Simulation summary

formula; space group; functional; lattice constant a [Å]; lattice constant c [Å]
Ti4Rh3; No. 148; r2SCAN; 11.59; 5.349